Ca2PtAl3 (P63/mmc), neutral Ca vacancy, 36-atom cell, from the pure elements; r²SCAN; formation energy 2.02 eV
CdHg3ZnTe5 (Cm), neutral Te vacancy (site 4 of 5), 30-atom cell, from the pure elements; r²SCAN; formation energy 2.69 eV
Sb1 Te1 U1 (P4/nmm), neutral tellurium vacancy, 24-site supercell, all Δμ = 0 relative to the elemental phases; optPBE-vdW (remark: doubtful: it includes the strain energy of another functional's geometry); formation energy 3.57 eV
Ca1 Ge1 Pd2 Si1 (P4/nmm), neutral germanium antisite on the palladium site (4-fold site), 40-site supercell, all Δμ = 0 relative to the elemental phases; SG4 (remark: doubtful: it includes the strain energy of another functional's geometry); formation energy 0.77 eV
Hf3Zr2C5 (I4/mmm), neutral H interstitial, 50-atom cell, from the pure elements; r²SCAN+rVV10 (remark: doubtful: it includes the strain energy of another functional's geometry); formation energy 0.68 eV
Co4 Fe1 Zr1 (F-43m), neutral iron antisite on the cobalt site, 24-site supercell, all Δμ = 0 relative to the elemental phases; r²SCAN; formation energy 0.03 eV
Cu2HgBr3I (P1), neutral Cu vacancy (site 1 of 2), 35-atom cell, from the pure elements; r²SCAN; formation energy 0.01 eV
Ge1 Hf1 Ti1 (I4/mmm), neutral germanium antisite on the hafnium site, 30-site supercell, all Δμ = 0 relative to the elemental phases; MACE-MPA-0 (machine-learned potential); formation energy 2.75 eV
FrNiBr3 (P63/mmc), neutral Br-on-Ni antisite, 30-atom cell, from the pure elements; GGA-PBEsol (remark: doubtful); formation energy 2.95 eV
In4Al2N3P3 (Cm), neutral N vacancy (2-fold site), 36-atom cell, from the pure elements; HSE (remark: doubtful: it includes the strain energy of another functional's geometry); formation energy 2.20 eV
Cu3 Mg1 Zn9 (P-1), neutral copper vacancy (next to 2 Cu and 8 Zn), 26-site supercell, all Δμ = 0 relative to the elemental phases; HSE (remark: doubtful: it includes the strain energy of another functional's geometry); formation energy 0.51 eV
Ge5 Sn1 (P63mc), neutral interstitial lithium, supercell of 48 atoms, under germanium-rich conditions; SCAN (remark: doubtful: it includes the strain energy of another functional's geometry); formation energy -0.15 eV
Au1 Ge1 La2 (P4/mmm), neutral germanium vacancy, 32-site supercell, all Δμ = 0 relative to the elemental phases; GGA-PBEsol; formation energy 1.30 eV
Y4ScP5 (I4/m), neutral P interstitial, 30-atom cell, from the pure elements; SCAN+rVV10 (remark: doubtful: it includes the strain energy of another functional's geometry); formation energy 2.53 eV
Mg1 Mn2 Te4 (I41/amd), neutral manganese antisite on the magnesium site, 28-site supercell, all Δμ = 0 relative to the elemental phases; PET-OMat-S (machine-learned potential); formation energy 1.16 eV
Ag1 C2 Cs1 (P42/mmc), neutral interstitial hydrogen, 32-site supercell, all Δμ = 0 relative to the elemental phases; r²SCAN+rVV10; formation energy 1.08 eV
CaC4O4 (I41/amd), neutral O vacancy, 36-atom cell, from the pure elements; r²SCAN; formation energy 4.50 eV
Cr5 V3 (Im-3m), neutral vanadium vacancy, supercell of 32 atoms, under chromium-rich conditions; HSE (remark: doubtful: it includes the strain energy of another functional's geometry); formation energy 5.98 eV
As2 Bi1 Se1 Y4 (P2/m), neutral yttrium vacancy (next to 3 As, 2 Bi and 1 Se), 32-site supercell, all Δμ = 0 relative to the elemental phases; PET-OMat-S (machine-learned potential); formation energy 3.13 eV
Ag1 La1 Se1 Te1 (P21/c), neutral selenium antisite on the tellurium site, 32-site supercell, all Δμ = 0 relative to the elemental phases; PET-OMat-S (machine-learned potential); formation energy -0.30 eV
P2 S3 Sn1 Y6 (P-1), neutral sulfur antisite on the phosphorus site, 36-site supercell, all Δμ = 0 relative to the elemental phases; GGA-PBEsol; formation energy -0.83 eV
Au2 Ga2 Sb1 (P63/mmc), neutral antimony antisite on the gold site, 30-site supercell, all Δμ = 0 relative to the elemental phases; vdW-DF3-opt2 (remark: doubtful: it includes the strain energy of another functional's geometry); formation energy 0.95 eV
Hf1 Se3 Te1 Ti1 (P21/m), neutral selenium self-interstitial, 24-site supercell, all Δμ = 0 relative to the elemental phases; HSE06+D3(BJ) (remark: doubtful: it includes the strain energy of another functional's geometry); formation energy 0.90 eV
Mg2Zn3S5 (I-4m2), neutral O interstitial, 50-atom cell, from the pure elements; GGA-PBEsol; formation energy -0.74 eV